Computed values

r2SCAN+rVV10 gives the band of the symmetric Si-C stretch of CH3 bonded to Si (one mode per cell) at the reacting site after the step O-H* + SiMe3Cl → O-SiMe3* + HCl on OH-terminated α-Al₂O₃(0001) with 15.3 bridging OH nm⁻² (1.4 nm² cell) (remark: the product may have lower forms; less sure, as it couples to atoms that were held) a share of the named motion in the band of 54 %.
DFT (r2SCAN) gives La at the Σ3 (111)[1-10] symmetric tilt grain boundary in bcc Mo (most stable site, one solute atom per 0.69 nm²) a shortest La-Mo distance from the solute of 2.72 Å, a Bader charge of the La solute of 0.75 e and a Voronoi volume of the La solute of 19.4 Å³.
LAK on r2SCAN geometries gives 3C-SiC (F-43m) with Mn on 3.12% of the C sites (1.5×10²¹ cm⁻³) (periodic array of neutral dopants, at the undoped r2SCAN lattice, site symmetry m, no spin-orbit coupling) (remark: not checked against measurements; another form is close in energy, and other methods may prefer it) a magnetic moment per dopant of 1 μB, a magnetic moment on Mn of 1.28 μB and a magnetic moment on Mn's neighbors of -0.15 μB.
RPBE//rev-vdW-DF2 predicts that the reaction MoH2Cp2* → MoH2(cyclo[CCHCHCHCH])(Cp)* + H* on Si-terminated tetragonal MoSi2(112) precovered with 19.4 Mo per nm² (1.65 nm² cell) has an energy of the transition state relative to the gas-phase reactant of -1.53 eV.
r2SCAN-D4/SMD//B3LYP-D4 with 12 explicit outer waters predicts that H₂O uptake by the [Ga(C₁₀H₁₂N₂O₈)]⁻ anion in aqueous solution yielding the [Ga(C₁₀H₁₂N₂O₈)(OH)]²⁻ dianion and H⁺ (ligand, in any protonation state: ethylenediaminetetraacetate) (remark: the same calculation in ωB97M-V/SMD missed its lab check; the method's mean absolute error on like measurements is 2.6 log units; a structure keeps a stray imaginary mode) has a pKa at 25 °C of 3.1.
DFT (PBEsol) gives a kink in the [-111]-oriented step on the (211) surface of W in Im-3m, No. 229 (unreconstructed, from the vicinal (15 7 10) surface with kinks 8.2 Å apart and terraces 11.7 Å wide, mean over the W atoms with 12 neighbours within 3.28 Å) an outward displacement from the bulk site (normal to the vicinal surface) of 0.03 Å, a mean change in its bond lengths from the bulk of -0.8 % and a centre of its occupied d states (relative to the Fermi level) of -2.69 eV.
rev-vdW-DF2//r2SCAN+rVV10 gives the reaction SiH2Cl2 → SiH2Cl* + Cl* (dissociative adsorption) on bare Pd(111) (1.05 nm² cell) (remark: not checked against measurements; its electronic state is in doubt; other bonds change too) a reaction energy (from the separated reactants to the product) of -1.92 eV.
ωB97M-V/C-PCM//B3LYP-D4 gives wet etching of the Si-N bond in Si(NH₂)₂-NH of the ring cluster Si(NH₂)₂NH(SiH₂NH)₃ (silicon nitride model) by HF and H₃O⁺ (3 further explicit waters, etchant at 1 mol/L, its parts already together, associative path) (remark: this method missed its lab check; another path, with a much lower barrier, may be taken instead; ωB97M-V's Si-N barriers are far below those from measured etch rates) a Gibbs energy barrier at 25 °C (largest rise from the reactants or any minimum reached first) of 41.4 kJ/mol and a log10 of the Eyring rate per bond in s⁻¹ (25 °C, 1 mol/L of preassociated etchant) of 5.5.